At the HSE06 level, an Ir atom occupying a Ga lattice site (Ir_Ga) in cubic ordered Ga0.25Al0.75P in P-43m (chemically ordered alloy, elemental reservoirs (Δμ_i = 0 for all species)) (remark: a hybrid suits this metal reservoir poorly; not checked against measurements) shows a formation energy with Fermi level in mid gap of 2.29 eV, a most stable charge with Fermi level in mid gap of 0.00 e, a formation energy with Fermi level at valence band top (charge +2) of 1.09 eV, a formation energy with Fermi level at valence band top (charge +1) of 1.37 eV, a formation energy with Fermi level at valence band top (charge 0) of 2.29 eV and a formation energy with Fermi level at valence band top (charge -1) of 3.68 eV. According to rev-vdW-DF2 with HSE06 band edges, Cl in an interstitial position (Cl_i) in triclinic ordered GeSe0.25S0.75 in P-1 (chemically ordered alloy, elemental reservoirs (Δμ_i = 0 for all species)) (remark: a lower state may be missing; not converged with the cell's size; not checked against measurements) has a formation energy with Fermi level in mid gap of 0.03 eV and a most stable charge with Fermi level in mid gap of -1 e.